compound	symmetry	theory	electron density of states mass [m_e]	effective density of conduction states at 300 K [per cm³]	distance to the next conduction band [eV]	hole mass [m_e]	hole density of states mass [m_e]	effective density of valence states at 300 K [per cm³]
C$_{36}$H$_{22}$F$_{10}$	P$\bar{1}$, No. 2	r2SCAN+rVV10	2.5	1e+20	0.25	5.5	7.4	5e+20